Relaxed structures from a DFT study of an adlayer of P(CH3)3 on Al/Cu-terminated θ-CuAl2(101)

They can include metastable forms and reference structures, such as a clean host or a free molecule. Learned potentials proposed many of the starting structures, and made any amorphous part.

A slab (Al48C3Cu24H9P), relaxed in rev-vdW-DF2 with the first 30 atoms held:
85
Lattice="12.0884 0 0 -3.0221 11.6434 0 0 0 25" pbc="T T F"
Al 3.979 2.763 6
Al 10.023 2.763 6
Al 0.957 6.644 6
Al 7.001 6.644 6
Al -2.065 10.525 6
Al 3.979 10.525 6
Cu 0 1.254 6.348
Cu 6.044 1.254 6.348
Cu 3.022 5.135 6.348
Cu 9.066 5.135 6.348
Cu 0 9.016 6.348
Cu 6.044 9.016 6.348
Al 0.957 3.626 6.696
Al 7.001 3.626 6.696
Al 3.979 7.507 6.696
Al 10.023 7.507 6.696
Al 0.957 11.388 6.696
Al 7.001 11.388 6.696
Al 2.065 1.235 7.896
Al 8.11 1.235 7.896
Al -0.957 5.116 7.896
Al 5.088 5.116 7.896
Al 2.065 8.997 7.896
Al 8.11 8.997 7.896
Cu 3.022 3.607 8.244
Cu 9.066 3.607 8.244
Cu 0 7.488 8.244
Cu 6.044 7.488 8.244
Cu 3.022 11.369 8.244
Cu 9.066 11.369 8.244
Al 5.075 2.075 8.611
Al 11.103 2.079 8.592
Al 2.046 5.96 8.588
Al 8.107 5.979 8.589
Al -0.978 9.843 8.59
Al 5.057 9.826 8.573
Al 6.995 3.621 9.698
Al 7.022 11.299 9.702
Al 0.967 3.562 9.755
Al 3.988 7.442 9.756
Al 10.047 7.449 9.77
Al 0.964 11.319 9.766
Cu 3.005 2.037 10.146
Cu -0.014 5.915 10.145
Cu 6.026 5.938 10.125
Cu 2.999 9.79 10.147
Cu 9.031 2.051 10.172
Cu 9.057 9.793 10.151
Al 0.987 0.468 10.502
Al 7.002 0.455 10.504
Al 3.972 4.392 10.483
Al 10.024 4.379 10.508
Al 0.959 8.243 10.508
Al 7.027 8.236 10.5
Al 11.115 1.982 11.578
Al 5.048 9.708 11.618
Al 5.013 2.015 11.661
Al 2.011 5.87 11.653
Al 8.04 5.853 11.669
Al -1.007 9.747 11.658
Cu 9.128 0.355 11.931
Cu 3.048 0.42 12.046
Cu 0.018 4.292 12.035
Cu 6.023 4.329 11.986
Cu 3.037 8.174 12.039
Cu 9.09 8.161 12.042
Al 7.651 2.539 12.211
Al 1.664 2.506 12.341
Al -1.369 6.366 12.346
Al 4.684 6.394 12.346
Al 1.64 10.249 12.341
Al 7.714 10.233 12.341
P 7.996 2.207 14.614
H 10.352 1.679 14.802
H 5.115 11.443 14.808
H 10.073 3.438 14.855
H 6.454 0.37 14.955
C 9.702 2.466 15.211
C 7.493 0.572 15.253
H 5.938 3.293 15.288
H 7.308 4.424 15.297
C 6.996 3.404 15.564
H 7.576 0.545 16.35
H 9.732 2.438 16.311
H 7.123 3.245 16.645

A slab (Al48C3Cu24H9P), relaxed in rev-vdW-DF2 with the first 30 atoms held:
85
Lattice="12.0884 0 0 -3.0221 11.6434 0 0 0 25" pbc="T T F"
Al 3.979 2.763 6
Al 10.023 2.763 6
Al 0.957 6.644 6
Al 7.001 6.644 6
Al -2.065 10.525 6
Al 3.979 10.525 6
Cu 0 1.254 6.348
Cu 6.044 1.254 6.348
Cu 3.022 5.135 6.348
Cu 9.066 5.135 6.348
Cu 0 9.016 6.348
Cu 6.044 9.016 6.348
Al 0.957 3.626 6.696
Al 7.001 3.626 6.696
Al 3.979 7.507 6.696
Al 10.023 7.507 6.696
Al 0.957 11.388 6.696
Al 7.001 11.388 6.696
Al 2.065 1.235 7.896
Al 8.11 1.235 7.896
Al -0.957 5.116 7.896
Al 5.088 5.116 7.896
Al 2.065 8.997 7.896
Al 8.11 8.997 7.896
Cu 3.022 3.607 8.244
Cu 9.066 3.607 8.244
Cu 0 7.488 8.244
Cu 6.044 7.488 8.244
Cu 3.022 11.369 8.244
Cu 9.066 11.369 8.244
Al 5.075 2.075 8.611
Al 11.103 2.079 8.591
Al 2.045 5.96 8.588
Al 8.107 5.979 8.589
Al -0.979 9.843 8.59
Al 5.057 9.826 8.573
Al 6.994 3.621 9.697
Al 7.021 11.299 9.702
Al 0.966 3.562 9.756
Al 3.987 7.442 9.756
Al 10.047 7.449 9.77
Al 0.964 11.319 9.766
Cu 3.005 2.038 10.146
Cu -0.015 5.915 10.146
Cu 6.025 5.938 10.125
Cu 2.998 9.791 10.147
Cu 9.032 2.05 10.171
Cu 9.056 9.793 10.151
Al 0.987 0.468 10.502
Al 7.002 0.456 10.505
Al 3.971 4.393 10.483
Al 10.024 4.378 10.508
Al 0.958 8.243 10.507
Al 7.026 8.236 10.5
Al 11.115 1.981 11.577
Al 5.047 9.707 11.619
Al 5.014 2.016 11.661
Al 2.01 5.87 11.653
Al 8.039 5.853 11.668
Al -1.008 9.747 11.658
Cu 9.126 0.355 11.931
Cu 3.048 0.42 12.046
Cu 0.017 4.291 12.036
Cu 6.022 4.329 11.985
Cu 3.036 8.174 12.039
Cu 9.089 8.16 12.042
Al 7.657 2.546 12.209
Al 1.665 2.506 12.341
Al -1.37 6.364 12.347
Al 4.683 6.394 12.346
Al 1.639 10.247 12.34
Al 7.712 10.232 12.341
P 7.998 2.211 14.612
H 10.308 1.514 14.81
H 4.933 11.442 14.794
H 6.32 0.495 14.943
H 10.155 3.288 14.876
C 7.372 0.616 15.242
C 9.714 2.342 15.222
H 6.022 3.444 15.277
H 7.471 4.472 15.297
C 7.084 3.477 15.56
H 7.451 0.576 16.339
H 9.733 2.304 16.321
H 7.192 3.306 16.641

A slab (Al48C3Cu24H9P), relaxed in rev-vdW-DF2 with the first 30 atoms held:
85
Lattice="12.0884 0 0 -3.0221 11.6434 0 0 0 25" pbc="T T F"
Al 3.979 2.763 6
Al 10.023 2.763 6
Al 0.957 6.644 6
Al 7.001 6.644 6
Al -2.065 10.525 6
Al 3.979 10.525 6
Cu 0 1.254 6.348
Cu 6.044 1.254 6.348
Cu 3.022 5.135 6.348
Cu 9.066 5.135 6.348
Cu 0 9.016 6.348
Cu 6.044 9.016 6.348
Al 0.957 3.626 6.696
Al 7.001 3.626 6.696
Al 3.979 7.507 6.696
Al 10.023 7.507 6.696
Al 0.957 11.388 6.696
Al 7.001 11.388 6.696
Al 2.065 1.235 7.896
Al 8.11 1.235 7.896
Al -0.957 5.116 7.896
Al 5.088 5.116 7.896
Al 2.065 8.997 7.896
Al 8.11 8.997 7.896
Cu 3.022 3.607 8.244
Cu 9.066 3.607 8.244
Cu 0 7.488 8.244
Cu 6.044 7.488 8.244
Cu 3.022 11.369 8.244
Cu 9.066 11.369 8.244
Al 5.058 2.079 8.592
Al 11.119 2.075 8.611
Al 2.063 5.979 8.589
Al 8.09 5.959 8.588
Al -0.987 9.826 8.573
Al 5.065 9.842 8.59
Al 0.95 3.621 9.697
Al 0.977 11.299 9.702
Al 7.01 3.562 9.756
Al 4.003 7.449 9.77
Al 10.031 7.442 9.756
Al 7.008 11.319 9.766
Cu 9.048 2.037 10.146
Cu -0.019 5.938 10.125
Cu 6.029 5.915 10.146
Cu 9.042 9.79 10.147
Cu 2.988 2.05 10.172
Cu 3.012 9.793 10.151
Al 0.958 0.455 10.504
Al 7.03 0.468 10.502
Al 3.98 4.378 10.508
Al 10.015 4.392 10.483
Al 0.983 8.235 10.5
Al 7.002 8.243 10.507
Al 5.07 1.982 11.579
Al -0.997 9.707 11.618
Al 11.057 2.015 11.659
Al 1.995 5.852 11.669
Al 8.054 5.87 11.653
Al 5.036 9.747 11.657
Cu 3.082 0.354 11.931
Cu 9.092 0.42 12.046
Cu -0.022 4.329 11.985
Cu 6.062 4.291 12.036
Cu 3.045 8.16 12.042
Cu 9.081 8.174 12.039
Al 1.608 2.541 12.209
Al 7.709 2.506 12.341
Al -1.361 6.394 12.346
Al 4.674 6.364 12.347
Al 1.668 10.231 12.341
Al 7.681 10.246 12.34
P 1.93 2.188 14.612
H 4.245 1.511 14.819
H -1.111 11.418 14.786
H 0.267 0.454 14.921
H 4.076 3.284 14.893
C 1.315 0.584 15.231
C 3.641 2.331 15.232
H -0.066 3.384 15.281
H 1.362 4.441 15.296
C 0.995 3.439 15.56
H 1.384 0.542 16.328
H 3.656 2.288 16.331
H 1.109 3.272 16.642

A slab (Al48C3Cu24H9P), relaxed in rev-vdW-DF2 with the first 30 atoms held:
85
Lattice="12.0884 0 0 -3.0221 11.6434 0 0 0 25" pbc="T T F"
Al 3.979 2.763 6
Al 10.023 2.763 6
Al 0.957 6.644 6
Al 7.001 6.644 6
Al -2.065 10.525 6
Al 3.979 10.525 6
Cu 0 1.254 6.348
Cu 6.044 1.254 6.348
Cu 3.022 5.135 6.348
Cu 9.066 5.135 6.348
Cu 0 9.016 6.348
Cu 6.044 9.016 6.348
Al 0.957 3.626 6.696
Al 7.001 3.626 6.696
Al 3.979 7.507 6.696
Al 10.023 7.507 6.696
Al 0.957 11.388 6.696
Al 7.001 11.388 6.696
Al 2.065 1.235 7.896
Al 8.11 1.235 7.896
Al -0.957 5.116 7.896
Al 5.088 5.116 7.896
Al 2.065 8.997 7.896
Al 8.11 8.997 7.896
Cu 3.022 3.607 8.244
Cu 9.066 3.607 8.244
Cu 0 7.488 8.244
Cu 6.044 7.488 8.244
Cu 3.022 11.369 8.244
Cu 9.066 11.369 8.244
Al 5.058 2.078 8.592
Al 11.119 2.075 8.61
Al 2.063 5.979 8.589
Al 8.09 5.959 8.588
Al -0.987 9.826 8.573
Al 5.065 9.842 8.589
Al 0.95 3.621 9.697
Al 0.977 11.299 9.702
Al 7.01 3.562 9.756
Al 4.003 7.448 9.77
Al 10.032 7.442 9.756
Al 7.008 11.319 9.765
Cu 9.048 2.037 10.146
Cu -0.019 5.937 10.126
Cu 6.029 5.915 10.146
Cu 9.042 9.79 10.147
Cu 2.987 2.05 10.172
Cu 3.012 9.792 10.151
Al 0.958 0.454 10.503
Al 7.029 0.468 10.502
Al 3.98 4.378 10.508
Al 10.016 4.392 10.483
Al 0.983 8.234 10.499
Al 7.003 8.242 10.507
Al 5.069 1.982 11.579
Al -0.996 9.705 11.617
Al 11.056 2.014 11.658
Al 1.996 5.851 11.669
Al 8.055 5.869 11.653
Al 5.035 9.746 11.657
Cu 3.083 0.353 11.931
Cu 9.091 0.419 12.046
Cu -0.021 4.327 11.986
Cu 6.062 4.291 12.036
Cu 3.046 8.159 12.042
Cu 9.081 8.173 12.039
Al 1.605 2.535 12.21
Al 7.708 2.505 12.341
Al -1.361 6.393 12.346
Al 4.674 6.363 12.347
Al 1.668 10.23 12.341
Al 7.68 10.244 12.339
P 1.914 2.156 14.611
H 4.221 1.457 14.824
H -1.152 11.385 14.766
H 0.233 0.436 14.905
H 4.068 3.231 14.911
C 1.282 0.554 15.216
C 3.623 2.28 15.24
H -0.075 3.363 15.28
H 1.362 4.407 15.312
C 0.986 3.406 15.566
H 1.349 0.503 16.314
H 3.633 2.228 16.339
H 1.093 3.229 16.646

A slab (Al48C3Cu24H9P), relaxed in rev-vdW-DF2 with the first 30 atoms held:
85
Lattice="12.0884 0 0 -3.0221 11.6434 0 0 0 25" pbc="T T F"
Al 3.979 2.763 6
Al 10.023 2.763 6
Al 0.957 6.644 6
Al 7.001 6.644 6
Al -2.065 10.525 6
Al 3.979 10.525 6
Cu 0 1.254 6.348
Cu 6.044 1.254 6.348
Cu 3.022 5.135 6.348
Cu 9.066 5.135 6.348
Cu 0 9.016 6.348
Cu 6.044 9.016 6.348
Al 0.957 3.626 6.696
Al 7.001 3.626 6.696
Al 3.979 7.507 6.696
Al 10.023 7.507 6.696
Al 0.957 11.388 6.696
Al 7.001 11.388 6.696
Al 2.065 1.235 7.896
Al 8.11 1.235 7.896
Al -0.957 5.116 7.896
Al 5.088 5.116 7.896
Al 2.065 8.997 7.896
Al 8.11 8.997 7.896
Cu 3.022 3.607 8.244
Cu 9.066 3.607 8.244
Cu 0 7.488 8.244
Cu 6.044 7.488 8.244
Cu 3.022 11.369 8.244
Cu 9.066 11.369 8.244
Al 5.068 2.078 8.588
Al 11.129 2.099 8.588
Al 8.079 5.945 8.573
Al 2.043 5.961 8.59
Al -0.987 9.84 8.594
Al 5.075 9.838 8.609
Al 10.044 7.418 9.702
Al 6.995 11.383 9.698
Al 0.981 3.567 9.769
Al 7.01 3.56 9.756
Al 3.986 7.438 9.765
Al 0.965 11.324 9.756
Cu 3.008 2.034 10.145
Cu 9.049 2.055 10.126
Cu 6.02 5.907 10.147
Cu 3.002 9.799 10.144
Cu -0.01 5.911 10.15
Cu 9.029 9.813 10.175
Al 0.958 0.498 10.508
Al 6.995 0.51 10.483
Al 3.981 4.361 10.507
Al 10.052 4.352 10.499
Al 0.981 8.232 10.503
Al 7.004 8.212 10.5
Al 8.073 5.823 11.614
Al -0.979 9.746 11.587
Al 5.034 1.988 11.652
Al 11.063 1.97 11.671
Al 2.012 5.865 11.657
Al 5.005 9.774 11.653
Cu 9.13 8.116 11.932
Cu 3.041 0.411 12.036
Cu 9.048 0.446 11.986
Cu 0.024 4.278 12.042
Cu 6.06 4.292 12.039
Cu 3.043 8.18 12.045
Al 7.63 10.277 12.214
Al 1.653 2.484 12.345
Al 7.707 2.511 12.346
Al -1.352 6.35 12.341
Al 4.656 6.363 12.339
Al 1.662 10.266 12.342
P 7.895 9.873 14.615
H 8.193 7.476 14.783
H -1.811 9.51 14.845
H 6.471 7.931 14.876
H -2.218 11.241 14.952
C 7.484 8.197 15.213
H 10.028 0.376 15.299
C -2.525 10.232 15.265
H 5.745 10.769 15.272
C 6.786 10.975 15.559
H 7.529 8.161 16.312
H -2.517 10.167 16.363
H 6.914 10.821 16.641

A slab (Al48C6Cu24H18P2), relaxed in rev-vdW-DF2 with the first 30 atoms held:
98
Lattice="12.0884 0 0 -3.0221 11.6434 0 0 0 25" pbc="T T F"
Al 3.979 2.763 6
Al 10.023 2.763 6
Al 0.957 6.644 6
Al 7.001 6.644 6
Al -2.065 10.525 6
Al 3.979 10.525 6
Cu 0 1.254 6.348
Cu 6.044 1.254 6.348
Cu 3.022 5.135 6.348
Cu 9.066 5.135 6.348
Cu 0 9.016 6.348
Cu 6.044 9.016 6.348
Al 0.957 3.626 6.696
Al 7.001 3.626 6.696
Al 3.979 7.507 6.696
Al 10.023 7.507 6.696
Al 0.957 11.388 6.696
Al 7.001 11.388 6.696
Al 2.065 1.235 7.896
Al 8.11 1.235 7.896
Al -0.957 5.116 7.896
Al 5.088 5.116 7.896
Al 2.065 8.997 7.896
Al 8.11 8.997 7.896
Cu 3.022 3.607 8.244
Cu 9.066 3.607 8.244
Cu 0 7.488 8.244
Cu 6.044 7.488 8.244
Cu 3.022 11.369 8.244
Cu 9.066 11.369 8.244
Al 5.072 2.077 8.613
Al 11.1 2.092 8.583
Al 2.049 5.954 8.587
Al 8.117 5.988 8.595
Al -0.988 9.835 8.59
Al 5.045 9.817 8.568
Al 6.99 11.334 9.642
Al 6.993 3.629 9.695
Al 0.966 3.565 9.756
Al 3.989 7.441 9.761
Al 10.039 7.449 9.818
Al 0.965 11.32 9.77
Cu 2.995 2.036 10.142
Cu -0.007 5.908 10.129
Cu 6.024 5.94 10.123
Cu 2.994 9.786 10.146
Cu 9.021 2.066 10.171
Cu 9.058 9.763 10.169
Al 0.969 0.475 10.499
Al 6.972 0.463 10.494
Al 3.972 4.393 10.483
Al 10.054 4.371 10.481
Al 0.977 8.224 10.506
Al 7.039 8.234 10.523
Al 11.092 1.972 11.599
Al 8.068 5.833 11.617
Al 5.061 9.723 11.6
Al -0.971 9.755 11.603
Al 4.989 2.023 11.662
Al 2.003 5.865 11.66
Cu 9.058 0.395 11.922
Cu 3.045 0.417 12.049
Cu 0.025 4.27 12.044
Cu 6.031 4.34 11.993
Cu 3.045 8.178 12.047
Al 7.608 2.523 12.217
Cu 9.056 8.211 12.236
Al 7.783 10.461 12.168
Al 1.659 2.486 12.347
Al -1.326 6.347 12.285
Al 4.668 6.378 12.34
Al 1.649 10.249 12.342
P 8.705 8.319 14.483
P 7.819 2.08 14.618
H 6.338 7.806 14.713
H 5.069 11.325 14.73
H 6.628 9.558 14.784
H 6.381 0.15 14.878
H 10.194 1.707 14.878
H 9.8 3.437 14.987
H 8.573 5.95 14.991
H -2.671 10.588 15.002
C 7.003 8.582 15.123
C 7.404 0.399 15.199
H -1.335 9.428 15.168
C 9.48 2.431 15.297
H 5.655 2.922 15.293
H 6.876 4.207 15.31
H 10.22 6.569 15.264
C 9.152 6.79 15.404
C -2.403 9.589 15.375
C 6.691 3.156 15.576
H 6.988 8.539 16.223
H 7.475 0.336 16.296
H 9.478 2.362 16.395
H 8.93 6.904 16.476
H 9.506 9.538 16.46
H 6.828 3.008 16.658

A slab (Al48C6Cu24H18P2), relaxed in rev-vdW-DF2 with the first 30 atoms held:
98
Lattice="12.0884 0 0 -3.0221 11.6434 0 0 0 25" pbc="T T F"
Al 3.979 2.763 6
Al 10.023 2.763 6
Al 0.957 6.644 6
Al 7.001 6.644 6
Al -2.065 10.525 6
Al 3.979 10.525 6
Cu 0 1.254 6.348
Cu 6.044 1.254 6.348
Cu 3.022 5.135 6.348
Cu 9.066 5.135 6.348
Cu 0 9.016 6.348
Cu 6.044 9.016 6.348
Al 0.957 3.626 6.696
Al 7.001 3.626 6.696
Al 3.979 7.507 6.696
Al 10.023 7.507 6.696
Al 0.957 11.388 6.696
Al 7.001 11.388 6.696
Al 2.065 1.235 7.896
Al 8.11 1.235 7.896
Al -0.957 5.116 7.896
Al 5.088 5.116 7.896
Al 2.065 8.997 7.896
Al 8.11 8.997 7.896
Cu 3.022 3.607 8.244
Cu 9.066 3.607 8.244
Cu 0 7.488 8.244
Cu 6.044 7.488 8.244
Cu 3.022 11.369 8.244
Cu 9.066 11.369 8.244
Al 5.056 2.093 8.582
Al 11.116 2.076 8.615
Al 2.074 5.988 8.597
Al 8.093 5.954 8.586
Al -1.001 9.817 8.566
Al 5.056 9.835 8.589
Al 0.945 11.335 9.64
Al 0.949 3.63 9.695
Al 7.011 3.565 9.756
Al 3.996 7.45 9.822
Al 10.034 7.441 9.76
Al 7.01 11.32 9.77
Cu 9.041 2.036 10.143
Cu -0.019 5.94 10.124
Cu 6.037 5.908 10.129
Cu 9.039 9.787 10.145
Cu 2.977 2.067 10.169
Cu 3.014 9.765 10.17
Al 0.926 0.465 10.495
Al 7.015 0.473 10.5
Al 4.006 4.372 10.479
Al 10.015 4.392 10.483
Al 0.997 8.23 10.523
Al 7.022 8.224 10.506
Al 5.05 1.971 11.59
Al 2.021 5.834 11.627
Al -0.987 9.722 11.6
Al 5.077 9.756 11.6
Al 11.035 2.024 11.669
Al 8.045 5.864 11.659
Cu 3.011 0.395 11.921
Cu 9.091 0.418 12.05
Cu -0.016 4.34 11.993
Cu 6.068 4.268 12.042
Cu 9.088 8.177 12.047
Al 1.572 2.533 12.213
Cu 3.022 8.215 12.239
Al 1.719 10.445 12.161
Al 7.702 2.485 12.347
Al 4.709 6.335 12.289
Al -1.379 6.377 12.339
Al 7.698 10.252 12.343
P 2.687 8.368 14.485
P 1.855 2.146 14.616
H 0.386 7.627 14.737
H 0.488 9.4 14.721
H 4.229 1.744 14.836
H -0.896 11.395 14.784
H 0.416 0.224 14.938
H 3.866 3.482 14.89
H 3.187 10.706 14.957
H 2.775 6.012 15.069
C 0.963 8.488 15.109
H 4.624 9.677 15.144
C 1.442 0.48 15.242
C 3.536 2.494 15.244
H -0.281 3.031 15.328
H 0.958 4.297 15.285
H 4.355 6.789 15.317
C 3.545 9.742 15.349
C 3.272 6.916 15.452
C 0.765 3.256 15.579
H 0.944 8.496 16.21
H 1.525 0.443 16.339
H 3.557 2.465 16.344
H 3.372 9.696 16.436
H 3.04 7.043 16.521
H 0.928 3.129 16.66

A slab (Al48C6Cu24H18P2), relaxed in rev-vdW-DF2 with the first 30 atoms held:
98
Lattice="12.0884 0 0 -3.0221 11.6434 0 0 0 25" pbc="T T F"
Al 3.979 2.763 6
Al 10.023 2.763 6
Al 0.957 6.644 6
Al 7.001 6.644 6
Al -2.065 10.525 6
Al 3.979 10.525 6
Cu 0 1.254 6.348
Cu 6.044 1.254 6.348
Cu 3.022 5.135 6.348
Cu 9.066 5.135 6.348
Cu 0 9.016 6.348
Cu 6.044 9.016 6.348
Al 0.957 3.626 6.696
Al 7.001 3.626 6.696
Al 3.979 7.507 6.696
Al 10.023 7.507 6.696
Al 0.957 11.388 6.696
Al 7.001 11.388 6.696
Al 2.065 1.235 7.896
Al 8.11 1.235 7.896
Al -0.957 5.116 7.896
Al 5.088 5.116 7.896
Al 2.065 8.997 7.896
Al 8.11 8.997 7.896
Cu 3.022 3.607 8.244
Cu 9.066 3.607 8.244
Cu 0 7.488 8.244
Cu 6.044 7.488 8.244
Cu 3.022 11.369 8.244
Cu 9.066 11.369 8.244
Al 5.071 2.072 8.587
Al 11.14 2.107 8.597
Al 8.066 5.935 8.566
Al 2.034 5.954 8.589
Al 5.072 9.839 8.614
Al -0.988 9.855 8.582
Al 10.012 7.454 9.64
Al 6.993 11.392 9.696
Al 0.974 3.568 9.821
Al 7.012 3.56 9.76
Al 3.987 7.438 9.77
Al 0.966 11.326 9.756
Cu 3.015 2.027 10.129
Cu 9.047 2.058 10.124
Cu 6.017 5.905 10.145
Cu 2.996 9.798 10.143
Cu -0.008 5.883 10.169
Cu 9.021 9.829 10.171
Al 0.985 0.49 10.479
Al 6.994 0.512 10.483
Al 4.001 4.342 10.505
Al 10.063 4.349 10.523
Al 0.97 8.236 10.5
Al 6.971 8.226 10.494
Al 11.088 1.952 11.627
Al 8.08 5.84 11.6
Al 2.055 5.875 11.599
Al -0.996 9.733 11.595
Al 5.024 1.983 11.66
Al 4.989 9.786 11.666
Cu 9.056 8.157 11.921
Cu 3.046 0.386 12.043
Cu 9.051 0.458 11.994
Cu 6.066 4.296 12.047
Cu 3.046 8.18 12.049
Cu 0.001 4.333 12.239
Al -1.303 6.562 12.163
Al 7.612 10.29 12.215
Al 1.689 2.455 12.286
Al 7.688 2.496 12.339
Al 4.675 6.37 12.343
Al 1.657 10.246 12.347
P -0.326 4.48 14.486
P 7.861 9.879 14.62
H 9.464 3.736 14.744
H 9.564 5.509 14.73
H 8.152 7.486 14.762
H 6.437 7.941 14.909
H -1.85 9.503 14.857
H -2.236 11.236 14.935
H 0.169 6.819 14.96
H -0.23 2.123 15.07
C 10.041 4.597 15.116
H 1.611 5.795 15.137
C 7.459 8.203 15.224
H 9.96 0.372 15.301
H 1.349 2.906 15.314
C 0.533 5.856 15.348
C -2.557 10.238 15.27
H 5.708 10.739 15.309
C 0.266 3.029 15.451
C 6.748 10.969 15.579
H 10.025 4.604 16.217
H 7.533 8.154 16.322
H 0.365 5.808 16.435
H -2.546 10.193 16.369
H 0.036 3.156 16.521
H 6.896 10.83 16.661

A slab (Al48C6Cu24H18P2), relaxed in rev-vdW-DF2 with the first 30 atoms held:
98
Lattice="12.0884 0 0 -3.0221 11.6434 0 0 0 25" pbc="T T F"
Al 3.979 2.763 6
Al 10.023 2.763 6
Al 0.957 6.644 6
Al 7.001 6.644 6
Al -2.065 10.525 6
Al 3.979 10.525 6
Cu 0 1.254 6.348
Cu 6.044 1.254 6.348
Cu 3.022 5.135 6.348
Cu 9.066 5.135 6.348
Cu 0 9.016 6.348
Cu 6.044 9.016 6.348
Al 0.957 3.626 6.696
Al 7.001 3.626 6.696
Al 3.979 7.507 6.696
Al 10.023 7.507 6.696
Al 0.957 11.388 6.696
Al 7.001 11.388 6.696
Al 2.065 1.235 7.896
Al 8.11 1.235 7.896
Al -0.957 5.116 7.896
Al 5.088 5.116 7.896
Al 2.065 8.997 7.896
Al 8.11 8.997 7.896
Cu 3.022 3.607 8.244
Cu 9.066 3.607 8.244
Cu 0 7.488 8.244
Cu 6.044 7.488 8.244
Cu 3.022 11.369 8.244
Cu 9.066 11.369 8.244
Al 5.072 2.076 8.615
Al 11.1 2.093 8.581
Al 2.048 5.954 8.586
Al 8.12 5.988 8.598
Al -0.988 9.835 8.588
Al 5.043 9.817 8.565
Al 6.989 11.335 9.639
Al 6.993 3.63 9.695
Al 0.967 3.564 9.756
Al 3.989 7.441 9.759
Al 10.042 7.45 9.824
Al 0.965 11.319 9.77
Cu 2.998 2.036 10.143
Cu -0.008 5.908 10.129
Cu 6.026 5.939 10.125
Cu 2.995 9.787 10.145
Cu 9.021 2.066 10.169
Cu 9.059 9.765 10.17
Al 0.972 0.472 10.501
Al 6.97 0.466 10.495
Al 3.972 4.392 10.483
Al 10.049 4.371 10.478
Al 0.979 8.223 10.505
Al 7.044 8.226 10.523
Al 11.094 1.97 11.589
Al 8.065 5.833 11.634
Al 5.055 9.719 11.598
Al -0.964 9.757 11.597
Al 4.992 2.025 11.67
Al 2.001 5.863 11.658
Cu 9.055 0.395 11.919
Cu 0.025 4.267 12.042
Cu 6.028 4.339 11.994
Cu 3.044 8.176 12.046
Cu 3.049 0.418 12.05
Al 7.621 2.536 12.213
Cu 9.076 8.217 12.24
Al 7.746 10.428 12.157
Al 1.658 2.483 12.347
Al -1.341 6.326 12.289
Al 4.663 6.375 12.338
Al 1.654 10.251 12.343
P 8.761 8.398 14.488
P 7.905 2.138 14.616
H 6.484 9.252 14.694
H 10.269 1.675 14.836
H 6.529 7.477 14.752
H 5.093 11.38 14.766
H 6.417 0.25 14.917
H 9.949 3.421 14.907
H 9.062 10.776 14.935
H 9.048 6.067 15.123
C 7.032 8.391 15.105
H -1.504 9.877 15.117
C 7.448 0.478 15.228
C 9.594 2.437 15.25
H 5.798 3.106 15.31
H 7.098 4.312 15.317
H -1.532 6.983 15.346
C 9.506 9.85 15.331
C 9.466 7.019 15.483
C 6.849 3.275 15.584
H 7.006 8.424 16.206
H 7.526 0.431 16.325
H 9.611 2.397 16.35
H 9.345 9.799 16.419
H 9.228 7.151 16.55
H 6.987 3.118 16.665

A slab (Al48C9Cu24H27P3), relaxed in rev-vdW-DF2 with the first 30 atoms held:
111
Lattice="12.0884 0 0 -3.0221 11.6434 0 0 0 25" pbc="T T F"
Al 3.979 2.763 6
Al 10.023 2.763 6
Al 0.957 6.644 6
Al 7.001 6.644 6
Al -2.065 10.525 6
Al 3.979 10.525 6
Cu 0 1.254 6.348
Cu 6.044 1.254 6.348
Cu 3.022 5.135 6.348
Cu 9.066 5.135 6.348
Cu 0 9.016 6.348
Cu 6.044 9.016 6.348
Al 0.957 3.626 6.696
Al 7.001 3.626 6.696
Al 3.979 7.507 6.696
Al 10.023 7.507 6.696
Al 0.957 11.388 6.696
Al 7.001 11.388 6.696
Al 2.065 1.235 7.896
Al 8.11 1.235 7.896
Al -0.957 5.116 7.896
Al 5.088 5.116 7.896
Al 2.065 8.997 7.896
Al 8.11 8.997 7.896
Cu 3.022 3.607 8.244
Cu 9.066 3.607 8.244
Cu 0 7.488 8.244
Cu 6.044 7.488 8.244
Cu 3.022 11.369 8.244
Cu 9.066 11.369 8.244
Al 5.061 2.075 8.614
Al 11.095 2.079 8.6
Al 2.055 5.965 8.587
Al 8.118 5.988 8.594
Al -1.001 9.821 8.577
Al 5.041 9.821 8.56
Al 6.987 11.327 9.648
Al 0.941 3.605 9.709
Al 6.991 3.626 9.696
Al 0.969 11.301 9.725
Al 3.998 7.448 9.755
Al 10.04 7.446 9.824
Cu -0.015 5.922 10.119
Cu 6.032 5.93 10.12
Cu 2.996 9.781 10.149
Cu 2.975 2.051 10.163
Cu 9.019 2.07 10.18
Cu 9.051 9.756 10.172
Al 0.944 0.462 10.514
Al 6.984 0.456 10.489
Al 3.972 4.406 10.49
Al 10.047 4.39 10.467
Al 0.975 8.218 10.501
Al 7.043 8.22 10.53
Al 5.005 2.015 11.618
Al 11.087 2.003 11.624
Al 8.059 5.824 11.649
Al -0.983 9.727 11.603
Al 5.061 9.718 11.595
Al 1.988 5.86 11.665
Cu 9.061 0.397 11.929
Cu 3.054 0.376 11.959
Cu 0.005 4.294 12.017
Cu 6.027 4.334 12.014
Cu 3.038 8.167 12.05
Al 7.603 2.517 12.233
Al 7.772 10.448 12.169
Al 1.667 2.55 12.265
Al -1.333 6.337 12.306
Al 4.71 6.418 12.312
Cu 9.053 8.2 12.251
Al 1.63 10.219 12.326
H 4.07 4.292 14.54
P 8.713 8.346 14.494
P 7.753 1.893 14.617
H 6.178 0.041 14.742
P 2.24 2.696 14.699
H 4.835 11.125 14.677
H 10.075 1.286 14.827
H 2.518 5.092 14.843
H 6.37 7.749 14.759
H 6.591 9.512 14.772
H 4.147 1.226 14.967
H -2.764 10.652 14.954
C 7.19 0.229 15.129
H 9.835 3.033 15.071
C 3.139 4.229 15.125
H 8.715 5.986 15.068
C 7.006 8.564 15.142
H -1.373 9.555 15.148
C 9.435 2.037 15.313
H 0.11 3.624 15.338
H 10.316 6.713 15.339
H 2.644 0.415 15.422
H 5.722 2.952 15.412
C -2.446 9.679 15.358
C 3.199 1.36 15.507
H 7.099 4.064 15.477
C 9.235 6.871 15.466
H 0.171 1.868 15.658
C 0.735 2.808 15.731
C 6.783 3.03 15.678
H 7.197 0.131 16.227
H 3.361 4.267 16.204
H 6.998 8.555 16.244
H 9.432 1.891 16.405
H 9.469 9.651 16.446
H 8.995 6.998 16.534
H 3.391 1.59 16.567
H 6.92 2.793 16.744
H 0.993 3.003 16.783
